Ca3Sn [P63/m, no. 176] | DFT (r2SCAN) | σ_abs/V for a small spherical nanoparticle in water at λ = 400–700 nm 17 μm²/μm³ | σ_abs/V for a small spherical nanoparticle in water at λ = 700–1350 nm 4.9 μm²/μm³
Ba2PdSn2 [C2/m, no. 12] | DFT (r2SCAN) | σ_abs/V for a small spherical nanoparticle in water at λ = 400–700 nm 18 μm²/μm³ | σ_abs/V for a small spherical nanoparticle in water at λ = 700–1350 nm 5.5 μm²/μm³